At the PBEsol on HSE06 geometries level, substitutional Cu ($\mathrm{Cu_{Si}}$) in Si (q = +1, S = 1, approx. C3v) (remark: the ground state is unsure) shows a total spin-up minus spin-down population of the Cu atoms of 0.28 electrons and a total spin-up minus spin-down population of the Si atoms of 1.72 electrons.
At the DD-PBE0 on HSE06 geometries level, Cu substituting for Ga ($\mathrm{Cu_{Ga}}$) in β-Ga$_{2}$O$_{3}$ (C2/m) (S = 1/2 center of charge -1 and roughly C1 symmetry, on the Ga site coordinated by 6 O at 2.00 Å on average) shows a total spin-up minus spin-down population of the Cu atoms of 0.81 electrons, a total spin-up minus spin-down population of the Ga atoms of 0.01 electrons and a total spin-up minus spin-down population of the O atoms of 0.19 electrons.
At the DFT-HSE06 level, Cu substituting for Zr ($\mathrm{Cu_{Zr}}$) in monoclinic ZrO$_{2}$ (defect charge -2, electron spin 1/2, point symmetry ~C1) shows a total spin-up minus spin-down population of the Cu atoms of 0.74 electrons, a total spin-up minus spin-down population of the O atoms of 0.24 electrons and a total spin-up minus spin-down population of the Zr atoms of 0.01 electrons.
According to DD-PBE0 on HSE06 geometries, Cu substituting for Si ($\mathrm{Cu_{Si}}$) in zinc-blende Si$_{0.5}$Ge$_{0.5}$ (F$\bar{4}$3m) (atomically ordered alloy, nearly Cs-symmetric defect with q = 0 and S = 1/2) (remark: not the lowest state that a search found; not HSE06's ground state; probably depends on the cell's size; a mean over unlike nuclei or directions; sensitive to the k-mesh) has a total spin-up minus spin-down population of the Cu atoms of 0.15 electrons, a total spin-up minus spin-down population of the Ge atoms of 0.53 electrons and a total spin-up minus spin-down population of the Si atoms of 0.33 electrons.
According to PBEsol on HSE06 geometries, Cu substituting for Ti ($\mathrm{Cu_{Ti}}$) in anatase TiO$_{2}$ (spin-1/2 center with charge -2 and roughly C_2v symmetry) has a total spin-up minus spin-down population of the Cu atoms of 0.60 electrons, a total spin-up minus spin-down population of the O atoms of 0.33 electrons and a total spin-up minus spin-down population of the Ti atoms of 0.06 electrons.
According to DD-PBE0 on HSE06 geometries, Cu substituting for Hf ($\mathrm{Cu_{Hf}}$) in m-HfO$_{2}$ (defect charge -2, electron spin 1/2, point symmetry ~C1) has a total spin-up minus spin-down population of the Cu atoms of 0.73 electrons, a total spin-up minus spin-down population of the Hf atoms of 0.01 electrons and a total spin-up minus spin-down population of the O atoms of 0.26 electrons.
According to r2SCAN on HSE06 geometries, the Cu–vacancy complex ($\mathrm{Cu_{Zn}}$–$\mathrm{V_{Zn}}$) in zinc oxide ZnO (spin-2 center in the +1 charge state, symmetry close to C1) (remark: the ground state is unsure; sensitive to the k-mesh) has a total spin-up minus spin-down population of the Cu atoms of 0.91 electrons, a total spin-up minus spin-down population of the O atoms of 2.86 electrons and a total spin-up minus spin-down population of the Zn atoms of 0.23 electrons.
According to r2SCAN on HSE06 geometries, Cu substituting for Si ($\mathrm{Cu_{Si}}$) in α-quartz SiO$_{2}$ (defect charge -2, electron spin 1/2, point symmetry ~C2) has a total spin-up minus spin-down population of the Cu atoms of 0.75 electrons, a total spin-up minus spin-down population of the O atoms of 0.23 electrons and a total spin-up minus spin-down population of the Si atoms of 0.01 electrons.
According to r2SCAN on HSE06 geometries, Cu substituting for Hf ($\mathrm{Cu_{Hf}}$) in ordered Hf$_{0.5}$Zr$_{0.5}$O$_{2}$ (Pc) (polar orthorhombic, layer-by-layer Hf/Zr ordering on (001), defect charge -2, total spin 1/2, defect point group ≈ C1) has a total spin-up minus spin-down population of the Cu atoms of 0.69 electrons, a total spin-up minus spin-down population of the Hf atoms of 0.01 electrons, a total spin-up minus spin-down population of the O atoms of 0.30 electrons and a total spin-up minus spin-down population of the Zr atoms of 0.00 electrons.
According to DFT-HSE06, Cu substituting for Ti ($\mathrm{Cu_{Ti}}$) in tetragonal SrTiO$_{3}$ (I4/mcm) (spin-1 center in the -1 charge state, symmetry close to C1) (remark: some of the distortion may be the host's own) has a total spin-up minus spin-down population of the Cu atoms of 1.10 electrons, a total spin-up minus spin-down population of the O atoms of 0.84 electrons, a total spin-up minus spin-down population of the Sr atoms of -0.02 electrons and a total spin-up minus spin-down population of the Ti atoms of 0.08 electrons.